C3 Cr4 Ga3 Nb2 (#15) / r2SCAN / formation energy from the elements -0.28 eV atom⁻¹
As1 Ca1 O5 Sc1 (#15) / r2SCAN / minimum arsenic–oxygen bond distance d_min 1.69 angstrom / minimum scandium–oxygen bond distance d_min 1.97 angstrom / minimum calcium–oxygen bond distance d_min 2.17 angstrom
ZrTi3Ge2 (I4mm) / r2SCAN / formation energy from the elements -0.72 eV atom⁻¹
As1 Bi2 N1 Sr6 (#14) / r2SCAN+rVV10 / formation energy from the elements -1.12 eV atom⁻¹